First-principles data

Task: estimate the PET-OMAD-S (machine-learned potential) result for cubic Na₃TeF in Pm3̄m (uniaxial [111] strain of +2.4%).
Answer: energy relative to the unstrained cell 1.690 meV/atom and uniaxial stress, positive in tension 1.084 GPa

Task: estimate the AM05 result for wolframite indium orthotantalate (+4.5% shear deformation between [100] and [010]).
Answer: calculated band gap 3.4 eV

Task: estimate the EAM (force field) result for trigonal Co₂AgAl in P3m1 (remark: without LO-TO splitting).
Answer: highest zone-center phonon frequency 294 cm-1

Q: What does PBEsol give for tetragonal Ba₂MgS₂BrCl in I4mm?
A: The mean electronic relative permittivity is 4.302, the long-wavelength refractive index (mean over directions) is 2.074 and the birefringence (extraordinary less ordinary index) is -0.049.

Q: What does PBEsol give for monoclinic RbKCaSnO₄ in P2/m (biaxially strained by +3% in the (001) plane, cell otherwise fixed)?
A: The static dielectric constant is 15.

Task: estimate the SevenNet-l3i5 (machine-learned potential) result for tetragonal Zr₂As in I4/mmm (under 4 GPa).
Answer: lowest optical phonon at the zone centre (negative if imaginary) 101.5 cm⁻¹

Q: What does PBEsol give for AcCuOTe in P4/nmm (+2% biaxial strain in the (001) plane)?
A: The volume is 21 Å³/atom.

Task: estimate the PBEsol result for orthorhombic Pb₃SeTe₂ in Immm (under biaxial strain of -1% in the (001) plane).
Answer: volume 31 Å³/atom